amorphous Ga2O3, reaction Ga-O + H2 → Ga-H + H-O of one molecule with one Ga-O bond, at one 1.78 Å bond picked for a low transition state and for a low product, with the attacked Ga bonded to 4 O, and the leaving O to 2 Ga at an angle of 140° to the bond, with the molecule beside it, before it reacts / r²SCAN+rVV10 (remark: a learned potential made the glass) / distance of the departing oxygen atom from the attacked gallium atom 1.79 Å / Ga–H distance (attacked atom to the molecule's attacking atom) 2.46 Å / r(attacking H···transferred H) 0.76 Å / d(O_leaving–H_transferred) 2.01 Å